DFT results

Al4RhNi [I422] by PET-OMat-S (machine-learned potential) -> elastic constant C44 44.37 GPa, Voigt-Reuss-Hill Poisson ratio ν_VRH 0.287
Ba4CaS5 [R-3m] by PBEsol -> min. optical phonon freq. at Γ (imag. as negative) 46.97 cm^-1, average high-frequency dielectric constant 5.099, long-wavelength index of refraction (isotropic average) 2.258, birefringence Δn (ne − no) 0.010
MoV2S6 [R-3], +0.8% [11-20] uniaxial strain by rVV10 -> cell volume per atom 17.9 Å^3/atom
Mg3Pt2Cu [Cmmm] by PET-OMat-S (machine-learned potential) -> incompressibility 99 GPa